{"compound": "Sc3Pt2Zn9", "space_group": "C2/m, monoclinic", "system": "neutral Zn monovacancy (8-fold site), 28-atom supercell", "method": "DFT (r2SCAN)", "average outward displacement of the defect's nearest neighbors [Å]": -0.193, "largest displacement of a host atom [Å]": 0.492}
{"compound": "SrIrGe3", "space_group": "Fmm2", "method": "DFT (PBEsol)", "density of electronic states g(E) within roughly 0.4 eV on either side of the Fermi level [states/eV per atom]": 0.368}